r2SCAN predicts that orthorhombic Ga8 Ni3 Pt2 [Cmmm, no. 65] has a nearest neighbours (Ni–Ga) of 2.46 Å and a nearest neighbours (Pt–Ga) of 2.51 Å.

HSE06 gives tetragonal Gd1 Lu1 O8 V2 [I-4m2, no. 119] a theoretical least direct gap of 4.47 eV.

r2SCAN+rVV10 gives triclinic C10H8Cl2N2OSV [P-1, no. 2] an electron mass (along [1−10]) of 3.7 m_e and an electron mass (at 5° from c) of 20 m_e.

r2SCAN+rVV10 gives delafossite KCeS2 a net magnetic moment of 0.25 μB/atom.